Computed values

With DFT-r2SCAN, we obtain for monoclinic Na₃MnCr₂S₆ (space group C2/m) a Weiss temperature θ_W of 124 K.
Calculations on orthorhombic ordered Hf₀.₅Ti₀.₅Nb₇ (space group Cmmm) with DFT-r2SCAN yield a worst-axis ρ_0λ of 8.61 ×10⁻¹⁶ Ω m².